With PET-MAD-S 1.6 (machine-learned potential), we obtain for trigonal SrPbSO₆ [P312, no. 149] a modulus of rigidity (Hill average) of 48.17 GPa, a Young's modulus (Voigt–Reuss–Hill average) of 125.3 GPa, an elastic modulus C11 of 229.1 GPa, an elastic modulus C12 of 125.3 GPa, an elastic modulus C13 of 50.94 GPa and an elastic modulus C33 of 117.3 GPa.
With PBEsol, we obtain for orthorhombic Li₃Ti₃Ir₃SnSi₂ [Imm2, no. 44] a modulus of rigidity (Hill average) of 91.22 GPa, a Young's modulus (Voigt–Reuss–Hill average) of 232.7 GPa, an ω_max(Γ) of the simulation cell of 490.3 1/cm, an enthalpy of mixing ΔH_mix from the F4̄3m end members LiTiIrSn and LiTiIrSi of 11.15 meV per atom, a Voigt-Reuss-Hill Poisson ratio ν_VRH of 0.275 and a v_L (polycrystal) of 5.648 km s⁻¹.
With PBEsol, we obtain for cubic Cs₂AgRhF₆ [Fm3̄m, no. 225] a modulus of rigidity (Hill average) of 16.36 GPa, a Young's modulus (Voigt–Reuss–Hill average) of 44.42 GPa, an elastic modulus C11 of 74.14 GPa, an elastic modulus C12 of 41.07 GPa and an elastic modulus C44 of 16.24 GPa.
Calculations on orthorhombic Pt₅Cu [Cmmm, no. 65] with MACE-MPA-0 (machine-learned potential) yield a modulus of rigidity (Hill average) of 69.93 GPa, a Young's modulus (Voigt–Reuss–Hill average) of 190.8 GPa, a Voigt-Reuss-Hill Poisson ratio ν_VRH of 0.364, a v_L (polycrystal) of 4.138 km s⁻¹, a transverse acoustic velocity v_T in polycrystalline form of 1.912 km s⁻¹ and a θ_D from the mean sound velocity of 259.8 K.